Calculations on cubic rocksalt (B1) GaN with 16.7% dysprosium substitution on the cation sublattice (fully relaxed, single Ga40Dy8N48 SQS) with PBEsol (remark: not checked against measurements) yield a lattice constant a of 4.432 Å.
Calculations on the reaction Hf(NMe2)4 → C8H23HfN4* + H* (by C-H scission, on the surface's metal atoms; Hf(NMe2)4 = tetrakis(dimethylamido)hafnium) on Ru(0001), with a quarter layer of O in hcp hollows (2×2) (1.01 nm² cell) with r2SCAN+rVV10 (remark: crowded by its periodic images) yield a C-H distance at the transition state (a bond that the reaction breaks) of 2.26 Å, a lower bound on the transition state's imaginary frequency of 355 cm-1 and a zero-point correction to the transition-state energy (relative to the separated reactants) of -0.04 eV.
With HSE06 (relaxed in HSE06), we obtain for a molecule of O2 occupying an interstice in an amorphous oxide of In and Ga in the atomic ratio 1:1 (site bordering a void, geometry at charge 0: spin-triplet O2, both O atoms without metal bonds) (remark: a learned potential made the glass; not checked against measurements, and a related check on crystals missed; one site in one model) a transition level below conduction band (0/-2) of 0.77 eV, a transition level below conduction band (0/-1) of 0.70 eV and a transition level below conduction band (-1/-2) of 0.83 eV.
With r2SCAN, we obtain for Cu segregant at the Ta-terminated Ir(111)/WC-type TaN(0001) coincidence interface (1 solute per 1.02 nm², 16:13 surface unit cell match, twist angle 13.9°, TaN strain 2.7% and 2.7%) (remark: this method missed its lab check; an idealized interface, with no sites tried inside the TaN; the host has moments that may be an artifact; the conductor would break within itself first) a Rice-Wang change in the work of separation per solute atom (negative if embrittling) (solute on the Ir fracture surface) of -0.14 eV and a change in the work of separation per area (solute on the Ir fracture surface) of -0.02 J/m².
Calculations on 1T-TiS2 monolayer, free-standing, with adjacent upper-face and lower-face S vacancies at minimum separation and one Rh atom (at the first-order saddle point of the penetration path) with r2SCAN+rVV10 (remark: the spin state depends on the k-mesh) yield a Hirshfeld moment of Rh of 0.31 μB and a net spin moment of 2.03 μB.
Calculations on dissociative electron attachment to gas-phase ZrOCl2 yielding Cl⁻ and ZrOCl with r2SCAN-D4//ωB97X-D3(BJ) (remark: not checked against measurements) yield a thermochemical threshold energy at 0 K of 1.45 eV.
Calculations on H segregated at the Σ7 (321)[-111] symmetric tilt grain boundary in fcc Rh (one segregated atom for every 0.81 nm² of boundary) with r2SCAN (remark: this method missed its lab check) yield a segregation energy from an interstitial site in bulk Rh (negative if bound) (most stable site) of -0.27 eV.
Calculations on Cl in an interstitial position in 2H-molybdenum diselenide [P63/mmc, no. 194] (Δμi = 0 for all elements, relative to the elemental phases) with rev-vdW-DF2 with HSE06 band edges (remark: a lower state may be missing; not converged with the cell's size; not checked against measurements) yield a formation energy with Fermi level in mid gap of 1.71 eV and a most stable charge with Fermi level in mid gap of -1 e.
Calculations on the reaction OH* + OctPO3H2 → C8H18O3P* + H2O (OctPO3H2 = octylphosphonic acid) on amorphous SiO2 film surface with an areal OH density of 4.1/nm² (simulation cell cross-section 2.90 nm²) with ωB97M-V//r2SCAN+rVV10 (remark: not checked against measurements; one patch of a glass that a learned potential made; the slab has a lower form) yield a reaction energy (from the separated reactants to the adsorbed products) of -1.50 eV, a reaction energy (from the separated reactants to the separated products) of -1.23 eV and a desorption energy of the gaseous product of 0.27 eV.
Calculations on polar orthorhombic ZrO2 containing Si on 6.25% of cation sites and uncompensated V_O on 1.56% of O sites (fully relaxed, single Zr30Si2O63 SQS) with HSE06 (remark: not checked against measurements) yield a computed band gap (counting any defect levels) of 2.17 eV.
Calculations on Zn on In's site in InGaZnO4 [P2/m] (Ga and Zn ordered in rows, charge 0, spin 1/2, on the In site with 6 O at a mean 2.19 Å, about C2h symmetry, nucleus: In with 6 O at 2.16 to 2.23 Å, 2.18 Å from the atom with the most spin, mean of 2 alike) with DD-PBE0 on HSE06 geometries yield a quadrupole coupling eQVzz/h of ¹¹⁵In of 187 MHz and a net spin on the atom (in its Voronoi cell) of -0.004 electrons.
Calculations on the reaction Zr(NMe2)4 → C8H23N4Zr* + H* (by C-H scission; Zr(NMe2)4 = tetrakis(dimethylamido)zirconium) on clean Mo(110) (1.12 nm² slab cell, gas phase at 10 Pa) with transition-state theory on r2SCAN+rVV10 (remark: this method missed its lab check on sticking probabilities; crowded by its periodic images; with estimated vibrations) yield a log10 of the net rate per site in s⁻¹, ignoring competing reactions (150 °C) of 4.2, a log10 of the net rate per site in s⁻¹, ignoring competing reactions (250 °C) of 4.1, a log10 of the net rate per site in s⁻¹, ignoring competing reactions (350 °C) of 4.1 and a log10 of the net rate per site in s⁻¹, ignoring competing reactions (450 °C) of 4.1.